First-principles data

CaCrO4 in I41/amd, -0.75% biaxial strain in the (001) plane; PET-OMat-S (machine-learned potential); strain energy: 0.617 meV per atom; mean in-plane stress (negative in compression): -0.948 GPa